First-principles data

DFT (LDA) predicts that Sc2TiSiC (P4/mmm) (on the lattice of Sc2TiGaC) has a calculated band gap of 0.00 eV.
DFT (PBEsol) predicts that CaRhO₆Br (P312) (remark: doubtful) has a mean electron mass of 1.69 m_e.